First-principles data

Li2BeO2 (Fdd2) by r2SCAN -> crystal density 2.50 g/cm3, energy relative to competing phases 85 meV per atom, cohesive energy of the solid 4.83 eV atom⁻¹
MnFe3Ge2 (#189) by r2SCAN -> crystal density 7.94 g/cm3, cohesive energy of the solid 4.22 eV atom⁻¹, DOS at E_F 0.169 per eV per atom
GeAs2Te4 (R3m) by r²SCAN+rVV10 -> crystal density 6.26 g/cm3, energy relative to competing phases 14 meV per atom, cohesive energy of the solid 2.90 eV atom⁻¹, DOS at E_F 0.02 per eV per atom [measured: GeAs2Te4 (trigonal, R-3m): density = 6.26 g/cm³ (X-ray density)]
BaMgH4 (#63) by r2SCAN -> crystal density 3.40 g/cm3, energy relative to competing phases 5 meV per atom, cohesive energy of the solid 2.69 eV atom⁻¹
K2SnBr6 (#128) by r²SCAN+rVV10 -> crystal density 3.93 g/cm3, energy relative to competing phases -64 meV per atom, cohesive energy of the solid 2.94 eV atom⁻¹ [measured: K2SnBr6 (phase not stated): density = 3.783 g/cm³]
VCl2 (#59) by r²SCAN+U -> crystal density 2.97 g/cm3, energy relative to competing phases 75 meV per atom [measured: VCl2 (P-3m1): density = 3.09 g/cm³ (293 K)]
Cs2As3 (#167) by r²SCAN+rVV10 -> crystal density 4.30 g/cm3, energy relative to competing phases 17 meV per atom, cohesive energy of the solid 2.72 eV atom⁻¹
Li2V5F12 (#148) by r²SCAN+U -> crystal density 3.51 g/cm3, energy relative to competing phases 103 meV per atom